First-principles data

Formula	Space group	Case	Method	Remark	Result
amorphous InGaZnO_x (In/Ga/Zn molar ratio 10/1/1)	-	O atom (bonded to 3 In and 1 Zn at 1.89 to 2.27 Å), quenched structure 3, no defects	r²SCAN	such values missed their lab check; a learned potential made the glass	quadrupole coupling C_Q of ¹⁷O 1.16 MHz; field-gradient asymmetry η 0.64
the reaction SiCl3CH3* → SiCl2CH3* + Cl* on W(110)	-	-	optB88-vdW//rev-vdW-DF2	not checked against measurements	reaction energy (each species adsorbed separately) -2.30 eV
NaAuIn2	Cmcm, #63	at the r2SCAN equilibrium geometry, lattice constants ordered a < c < b	LAK + Boltzmann transport with a constant mean free path	the same calculation in r2SCAN missed its lab check; the mean Hall coefficient's sign depends on the scattering that is assumed	ordinary weak-field Hall coefficient at 295 K (negative if electron-like) (field along a) -4.72 ×10⁻¹⁰ m³/C; ordinary weak-field Hall coefficient at 295 K (negative if electron-like) (field along b) 1.35 ×10⁻¹⁰ m³/C; ordinary weak-field Hall coefficient at 295 K (negative if electron-like) (field along c) 1.88 ×10⁻¹⁰ m³/C; ordinary weak-field Hall coefficient at 295 K (negative if electron-like) (averaged over directions) -0.500 ×10⁻¹⁰ m³/C
SiH2 adsorbate on the Si termination of TiSi(210) (axis convention b < c < a)	-	-	rev-vdW-DF2	-	net Bader charge on the adsorbate -0.37 e; work function change on adsorption (one adsorbate per 0.97 nm²) -0.02 eV; highest harmonic wavenumber of the adsorbate 2092 cm-1
Si	-	Zn_Si–F_i center, charge +1, spin 1, about Cs symmetry, nucleus: Si with 4 Si at 2.34 to 2.36 Å, 6.81 Å from the atom with the most spin, mean of 2 alike	r2SCAN on HSE06 geometries	the ground state is unsure; not fully relaxed; sensitive to the k-mesh	net spin on the atom (in its Voronoi cell) 0.035 electrons
WN	Pm-3m, #221	Li interstitial migration	optB86b-vdW on r2SCAN geometries	not checked against measurements	migration barrier (in all three dimensions) 7.05 eV; solution energy at the highest saddle (against bulk Li) 5.18 eV
(101)-oriented alpha-cristobalite SiO2 with 4.9 Q3 Si-OH surface sites per nm²	-	band of the O-H stretch of weakly hydrogen-bonded OH bonded to Si (one mode per cell) at the reacting site before the step O-H* + Hf(NEtMe)4 → O-Hf(NEtMe)3* + HNEtMe, cell area 1.6 nm²	PBEsol	-	mean length of the stretching bonds 0.985 Å
reaction Si2H6* → 2 SiH3* on Si-terminated CoSi2(111) precovered with 1.8 PF3 per nm²	-	surface cell area 1.12 nm²	optB88-vdW//rev-vdW-DF2	the same calculation in rev-vdW-DF2 missed its lab check on clean surfaces' barriers	activation barrier from the adsorbed reactant 0.92 eV; reverse activation barrier from the separately adsorbed products 2.02 eV; energy of the transition state relative to the gas-phase reactant 0.39 eV; energy of the transition state less that on the clean surface, both relative to the gas -0.05 eV